monoclinic Au2TaSbO6 in C2/m; SCAN; magnetic moment 0.00 μB per atom
tetragonal Li2CaPaF8 in I-4; r²SCAN+rVV10 (remark: the magnetic order is undecided); magnetic moment 0.08 μB per atom
Co2Ni6Cu2H5 in R-3m; r²SCAN (remark: the magnetic order is undecided); magnetic moment 0.00 μB per atom
tetragonal WSi3 in I4/mmm; r²SCAN; magnetic moment 0.00 μB per atom